Computed values

low-density a-InGaZnO₄ (ρ = 5.24 g/cm³), O atom (neighbours Zn at 1.92 Å (which has 4 O), Zn at 2.11 Å (5 O), In at 2.12 Å (6 O), In at 2.16 Å (6 O)), defect-free quenched configuration #2, spectral broadening 1 eV, measured ZnO peak used as the energy calibration standard; r²SCAN with a full core hole (remark: such values missed their lab check; a learned potential made the glass); oxygen K-edge XAS onset (0.25 Mb cross-section threshold): 531.81 eV; centre of gravity of the oxygen K-edge X-ray absorption spectrum over 528–548 eV: 538.70 eV; energy of the 1st of 4 peaks in the oxygen K-edge X-ray absorption spectrum: 534.6 eV; E_peak (O K-edge XAS, 2nd of 4 peaks): 538.7 eV; energy of the 3rd of 4 peaks in the O K-edge XAS spectrum: 541.5 eV; O K-edge NEXAFS peak position (4th of 4): 546.4 eV